Simulation summary

* Ag₄SiGeS₆ (Cm): DFT (r2SCAN) a 7.034 Å, b-axis length 11.67 Å, unit-cell edge length c 6.365 Å, density 4.605 g/cm3, average nearest-neighbour interatomic distance 2.269 Å, conventional-cell β 91.02 degrees
* BaAuCu₂ (R3̄m): DFT (r2SCAN) mean atomic volume 23 Å3/atom
* Cu6Hf2TiAs6 (P-31m): hybrid DFT (HSE06) electronic density of states near the Fermi level (within about 0.4 eV) 0.172 states/eV per atom
* Rb₂NaFeBr₆ (Immm), spins up-up-down: hybrid DFT (HSE06) net magnetic moment μ 0.2 μ_B/atom
* MnPt₃ (P4/mmm): AM05 net magnetic moment μ 0.0 μ_B/atom; vs measured: MnPt3 (Cu3Au type, Pm-3m): saturation moment per atom = 1.01 μB (0 K, ordered state)
* Pb3S2Te (C2/c): PET-OMat-S (machine-learned potential) VRH shear modulus G 21.68 GPa, Hill-averaged Young's modulus 55.83 GPa, Poisson's ratio (Voigt–Reuss–Hill average) 0.287, polycrystalline longitudinal elastic wave velocity v_l 3.104 km/s, v_t (polycrystal) 1.696 km/s, elastic Debye temperature θ_D 181.5 K
* SnSi₄Ge₄C (Cm): PET-OMat-S (machine-learned potential) ΔE_f 0.2 eV/atom
* IrPt2PdSi4 (Pm), +1% biaxial strain in the (010) plane: DFT (r2SCAN) electronic density of states near the Fermi level (within about 0.2 eV) 0.215 states/eV per atom, energy difference ΔE with respect to the unstrained lattice 2.517 meV per atom, avg. in-plane stress (+ = tension) 2.470 GPa